DFT results

We ran GGA-PBE on ScHf₃Al₁₂ (space group No. 99) and found that its lattice parameter a is 4.010 angstrom, its length of lattice vector c is 17.18 angstrom, its density is 5.433 g/cm^3, its mean NN distance is 2.837 angstrom, its shortest Sc nearest-neighbour distance is 2.837 angstrom and its longest Sc–neighbour distance in the first coordination sphere is 3.016 angstrom.
When RuCoNiSi6 (space group Imm2) is calculated with r²SCAN, the D(E) averaged from about 0.2 eV below to about 0.2 eV above EF is 0.309 states/eV per atom.
When CdZnGa4O8 (space group F-43m) is calculated with GGA-PBEsol (remark: doubtful), the hole effective mass mh* harmonically averaged over directions is 1.932 m_0.
When Ga₂GeSiO₇ (space group No. 8) is calculated with LDA (remark: doubtful), the hole effective mass mh* harmonically averaged over directions is 2.001 m_0.